DFT results

B2GP-PLYP-D3(BJ)//ωB97X-D3(BJ) predicts that the gas-phase dissociation PhCF3 → Ph + CF3 (parent molecule: trifluoromethylbenzene) (remark: not checked against measurements) has a BDE(0 K) of 4.67 eV.
r2SCAN+rVV10 predicts that a vacuum-separated HfO2 (111) slab containing 5 cation layers and constructed from the monoclinic structure (space group P21/c) (with 5 H2O taken up on each face per 49 Å² cell) (remark: not checked against measurements; some molecules are loosely bound and turn easily; sensitive to the arrangement of H) has an absolute vacuum-level difference between the two surfaces of 0.01 eV and an ionization energy shift with respect to the bare film (referenced to the bulk band edge, average of both faces) of -2.01 eV.